Calculations on the reactant adduct in the vapor-phase protolysis step TaI₅ + PH₃ → Ta(PH₂)I₄ + HI (singlet) with r2SCAN-D4//ωB97X-D3(BJ) (remark: not checked against measurements) yield a ΔH_298 with respect to the isolated reactants of -64.5 kJ/mol.